First-principles data

According to r2SCAN, Ga2Cu5Pd (space group Pbam, no. 55) has a shear modulus of elasticity of 45 GPa and a Young's modulus (Y) of 123 GPa. At the r2SCAN level, SrV2O6 (space group C2/m) shows a shear modulus of elasticity of 22 GPa and a Young's modulus (Y) of 52 GPa. At the r2SCAN+D4 level, Nd3NSe3 (space group Pnma, no. 62) shows a shear modulus of elasticity of 31 GPa and a Young's modulus (Y) of 78 GPa. According to r2SCAN, TaAlO4 (space group I41md, no. 109) has a shear modulus of elasticity of 129 GPa and a Young's modulus (Y) of 328 GPa. According to r2SCAN, Fe5Ni (space group Cmmm) has a shear modulus of elasticity of 78 GPa and a Young's modulus (Y) of 205 GPa. According to r2SCAN, InCu3 (space group P63/mmc, no. 194) has a shear modulus of elasticity of 37 GPa and a Young's modulus (Y) of 102 GPa. At the r2SCAN level, BaCu2S2 (space group Pnma) shows a shear modulus of elasticity of 35 GPa and a Young's modulus (Y) of 91 GPa. According to r2SCAN+rVV10, PtCuTe4 (space group P2/m, no. 10) has a shear modulus of elasticity of 30 GPa and a Young's modulus (Y) of 77 GPa.